DFT results

Q: What does mBEEF give for a (010) slab of monoclinic Ru3Pt2Ag in Cm, no. 8 (4.1 Å film) (remark: doubtful: it includes the strain energy of another functional's geometry)?
A: The surface energy σ is 2.1 J m-2.

Task: estimate the r2SCAN+SOC result for a (100) slab of orthorhombic ordered Hg0.4Zn0.6Se in Imm2, no. 44 (4.1 Å film) (remark: doubtful: it includes the strain energy of another functional's geometry).
Answer: surface energy σ 0.3 J m-2